{"compound": "WAu₃", "space_group": "Fm-3m", "method": "r²SCAN", "E_form [eV/atom]": 0.6}
{"compound": "WC-type niobium nitride", "space_group": "P-6m2", "method": "GGA-PBEsol", "E_form [eV/atom]": -1.4, "lab value": "NbN (phase not stated): formation enthalpy = -237.7 kJ/mol, or -1.232 eV/atom (298 K)"}
{"compound": "ordered MgSn₀.₅Si₀.₅N₂", "space_group": "I-4", "method": "r²SCAN+D3(BJ)", "remark": "doubtful: it includes the strain energy of another functional's geometry", "E_form [eV/atom]": -0.9}
{"compound": "ZrSiC₂", "space_group": "Pmc2₁", "method": "PET-MAD-S 1.6 (machine-learned potential)", "E_form [eV/atom]": -0.2}
{"compound": "Ca₃ZnF₈", "space_group": "Pm-3m", "method": "rSCAN", "remark": "doubtful: it includes the strain energy of another functional's geometry", "E_form [eV/atom]": -3.8}
{"compound": "Cd4S3O", "space_group": "Pm-3m", "method": "MACE-MPA-0 (machine-learned potential)", "E_form [eV/atom]": -0.5}
{"compound": "HfPbGeSiO8", "space_group": "P-1", "method": "r²SCAN", "E_form [eV/atom]": -2.3}
{"compound": "W₂MoS₆", "space_group": "Cm", "system": "sheet, 1L", "method": "PBE+D3(BJ)", "E_form [eV/atom]": -0.9}
{"compound": "ordered Al₀.₅In₀.₅P₀.₇₅As₀.₂₅", "space_group": "Amm2", "method": "MACE-MPA-0 (machine-learned potential)", "E_form [eV/atom]": -0.4}
{"compound": "As₂S₃ (arsenic trisulfide)", "space_group": "C2/m", "method": "PBE+D3(BJ)", "E_form [eV/atom]": -0.2, "lab value": "As2S3 (amorphous): formation enthalpy = -66.9 kJ/mol (298.15 K)"}
{"compound": "LaY₃Al₄O₁₂", "space_group": "Im-3m", "method": "GGA-PBEsol", "E_form [eV/atom]": -3.3}
{"compound": "Co2NiSi6", "space_group": "Immm", "method": "GGA-PBEsol", "E_form [eV/atom]": -0.6}
{"compound": "ordered Sn₀.₃₇₅Ge₀.₆₂₅", "space_group": "R3", "method": "DFT-LDA", "remark": "doubtful: it includes the strain energy of another functional's geometry", "E_form [eV/atom]": 0.1}
{"compound": "InAlAsSb", "space_group": "R3m", "method": "PET-OMat-S (machine-learned potential)", "E_form [eV/atom]": -0.2}
{"compound": "ordered Sc₀.₅In₀.₁₂₅Ga₀.₂₅Al₀.₁₂₅N", "space_group": "Cm", "method": "GGA-PBEsol", "E_form [eV/atom]": -1.2}
{"compound": "In₇Mo", "space_group": "Im-3m", "method": "GGA-PBE", "remark": "not the ground state", "E_form [eV/atom]": 0.3}
{"compound": "BaSr₂ZrTi₂O₉", "space_group": "P-3m1", "method": "MACE-MPA-0+D3(BJ) (machine-learned potential)", "E_form [eV/atom]": -3.4}
{"compound": "Y₃In₂N₅", "space_group": "Immm", "method": "MACE-MPA-0 (machine-learned potential)", "E_form [eV/atom]": -0.9}
{"compound": "ordered W₀.₅Mo₀.₅GeSi", "space_group": "Cmmm", "method": "BLYP", "remark": "doubtful: it includes the strain energy of another functional's geometry", "E_form [eV/atom]": 0.2}
{"compound": "Ag2AlGaTe4", "space_group": "I-4", "method": "WC", "remark": "doubtful: it includes the strain energy of another functional's geometry", "E_form [eV/atom]": -0.3}
{"compound": "VAsBr", "space_group": "P3m1", "system": "sheet, 1L", "method": "PBE+D2", "remark": "doubtful: it includes the strain energy of another functional's geometry", "E_form [eV/atom]": -0.3}
{"compound": "MoSeTe", "space_group": "P6₃mc", "method": "TPSS", "remark": "doubtful: it includes the strain energy of another functional's geometry", "E_form [eV/atom]": -0.4}
{"compound": "LiAgF₂", "space_group": "P6₃/mmc", "method": "GGA-PBEsol", "E_form [eV/atom]": -1.9}
{"compound": "ordered Na₀.₅Li₀.₅TaO₃", "space_group": "R3", "method": "GGA-PBEsol", "E_form [eV/atom]": -2.7}
{"compound": "ScAlO3", "space_group": "R3c", "method": "MACE-MPA-0 (machine-learned potential)", "E_form [eV/atom]": -3.4}
{"compound": "ScVAlAs", "space_group": "Pmn2₁", "method": "GGA-PBE", "remark": "doubtful: it includes the strain energy of another functional's geometry", "E_form [eV/atom]": -0.4}
{"compound": "ordered Sc₀.₆In₀.₄N", "space_group": "R-3m", "method": "PET-MAD-S 1.6+D3(BJ) (machine-learned potential)", "E_form [eV/atom]": -1.4}
{"compound": "ordered AuAl₁.₇₅Ga₀.₂₅", "space_group": "P-43m", "method": "GGA-PBE", "E_form [eV/atom]": -0.4}
{"compound": "Ti₂InC", "space_group": "P6₃/mmc", "method": "PET-MAD-S 1.6 (machine-learned potential)", "E_form [eV/atom]": -0.8}
{"compound": "AlN", "space_group": "F-43m", "method": "WC", "remark": "doubtful: it includes the strain energy of another functional's geometry", "E_form [eV/atom]": -1.5, "lab value": "AlN (P63mc): formation enthalpy = -318 kJ/mol (298.15 K)"}
{"compound": "tetragonal strontium titanate", "method": "MACE-MPA-0+D3(BJ) (machine-learned potential)", "E_form [eV/atom]": -3.4, "lab value": "SrTiO3 (Pm-3m): formation enthalpy = -1680.7 kJ/mol (298 K)"}
{"compound": "RuNiGeSi", "space_group": "P21/m", "method": "SevenNet-0 (machine-learned potential)", "E_form [eV/atom]": -0.4}